OH-terminated α-cristobalite SiO₂(101) with 4.9 single Si-OH groups per nm², band of the O-H stretch of weakly hydrogen-bonded OH bonded to Si (the lower in wavenumber of 2 such; 2 modes per cell) at the reacting site before the step O-H* + SiMe3(NC4H8) → O-SiMe2(NC4H8)* + CH4, slab model with a cell area of 1.6 nm² by r²SCAN+rVV10 (remark: such values missed their lab check in r2SCAN+rVV10) => intensity-weighted mean harmonic frequency 3697 cm^-1, harmonic frequency ω of the deuterated analog (D for H) 2693 cm^-1